Simulation summary

Formula	Case	Method	Remark	Result
4H-SiC	interstitial F atom, 4H polytype, charge -1, no free-carrier scattering, 1e20 defects/cm³	HSE06 (partly with r2SCAN force constants) + T-matrix and Boltzmann transport	the same calculation in r2SCAN missed its lab check on dopants that give free carriers; the defect's scattering is probably a little low; from a small supercell, whose images affect the defect strongly	phonon thermal conductivity normal to the c-axis at room temperature 335 W/(m·K); κ<sub>ph</sub>(300 K) along c 287 W/(m·K)
GaN(0001), with three F for every four top Ga atoms	band of the Ga-F stretch of F bonded to Ga (3 modes per cell), 1.0 nm² cell	r2SCAN+rVV10	not checked against measurements; the slab has an unscreened polarization field	per-cell infrared absorption intensity for light polarized normal to the surface 85 km/mol
gaseous ZrCl4(PMe3)⁺	doublet, cation of: tetrachloro(trimethylphosphine)zirconium	ωB97X-D3(BJ)	-	Hirshfeld atomic charge of Zr 0.62 e; lowest net atomic charge on Cl from Hirshfeld population analysis -0.12 e; most positive Hirshfeld charge on a single Cl atom -0.09 e; Hirshfeld charge on the trimethylphosphine ligand 0.84 e; Hirshfeld ρ<sub>s</sub>(Zr) 0.03; lowest Hirshfeld spin population among the chlorine atoms 0.00
a-In-Ga-Zn-O (In:Ga:Zn = 4:1:1) containing an O_i defect	mean over sites, Fermi level at the conduction band minimum, against ½O2	HSE06 (relaxed in HSE06)	a learned potential made the glass; not checked against measurements, and a related check on crystals missed	formation energy in charge state 0 0.77 eV; formation energy in charge state -1 0.41 eV; formation energy in charge state -2 -0.71 eV
electron-impact ion-pair formation from gas-phase As(SH)<sub>3</sub> yielding As(SH)<sub>2</sub>⁺ and SH⁻	-	PBE0-D3(BJ)//ωB97X-D3(BJ)	not checked against measurements	thermochemical threshold at 0 K 7.69 eV
ionizing electron–LaCl<sub>3</sub>(C<sub>2</sub>H<sub>4</sub>) collision in the gas phase that yields the LaCl<sub>3</sub> cation, a neutral C<sub>2</sub>H<sub>4</sub> fragment and 2 free electrons	-	CCSD(T)//ωB97X-D3(BJ)	not checked against measurements	thermochemical threshold at 0 K 10.87 eV
monoclinic (P21/c) ZrO2 with Er on 18.8% of the cation sites and compensating vacancies on 4.69% of the O sites	stress-free, one quasi-random Zr26Er6O61 cell	r2SCAN+rVV10	-	orientationally averaged static dielectric constant, clamped cell 18.6; lowest principal static κ at fixed strain 16.4; intermediate principal clamped static permittivity ε^S 19.1; greatest principal value of the static relative permittivity tensor at zero strain change 20.2
Si-N bond-breaking reaction in wet etching of silicon nitride by aqueous F⁻ (cluster model Si(OH)<sub>3</sub>-NH<sub>2</sub>)	1 further explicit water, etchant at 1 mol/L, associative path	PBE0-D3(BJ)/SMD//B3LYP-D4	this method missed its lab check; with so few waters the separated reactants lie too high, so the etchant seems too reactive	Gibbs free energy of association of the separated reactants into the reactant complex at 25 °C -13.1 kJ/mol; relative Gibbs energy of TS1 (Si-F formation, 25 °C, separated reactants taken as zero) 14.6 kJ/mol; relative free energy ΔG of the adduct IM1 at 25 °C (separated reactants taken as zero) -0.9 kJ/mol; G(TS2) − G(separated reactants) for H transfer at 25 °C 11.5 kJ/mol; ΔG(separated reactants → adduct Int2) at 25 °C 7.5 kJ/mol; Gibbs free energy change for forming the third intermediate (adduct) from the isolated reactants at 25 °C 0.1 kJ/mol